| crystal | space group | functional | remark | highest phonon wavenumber at q = 0 (without LO–TO splitting) [cm^-1] |
|---|---|---|---|---|
| orthorhombic ZnLi2Br4 | Pmn2_1 | r2SCAN+rVV10 | without LO-TO splitting | 355 |